DFT results

Formula	Space group	Case	Theory	Result	measured
AuCuSn$_2$	P$\bar{6}$m2	-	PET-OMat-S (machine-learned potential)	volume per atom 21.6 A^3/atom	-
YSc$_2$AlN$_4$	Cccm	-	LDA	calculated bandgap energy 0.34 eV	-
TaS2	-	sheet, +0.75% biaxial strain in its plane	MS2	calculated bandgap energy 0.00 eV	-
TiSi	Cmmm	-	LDA	ΔH$_f$ -0.62 eV atom⁻¹	TiSi (orthorhombic, Pnma): formation enthalpy -39.2 kcal/mol, or -0.85 eV/atom